DFT results

| Formula | System | Method | Remark | ²⁷Al isotropic hyperfine coupling constant [MHz] | ²⁷Al anisotropic hyperfine constant b (A∥ = a + 2b) [MHz] |
|---|---|---|---|---|---|
| corundum (aluminum(III) oxide) | interstitial Ta atom, charge +1, spin 1, about S6 symmetry, nucleus: Al with 6 O at 1.85 to 1.98 Å, 5.15 Å from the atom with the most spin, mean of 6 alike | PBEsol on HSE06 geometries | the isotropic part lacks core polarization | 0.99 | 0.19 |